## MnCo3B2 in Fmm2
GGA-PBEsol results
cell length a: 4.149 Å
lattice constant b: 7.134 Å
unit cell dimension c: 6.950 Å